Formula, Space group, Functional, Calculated band gap E_g [eV]
Li2In, "Cmcm, #63", r²SCAN, 0.00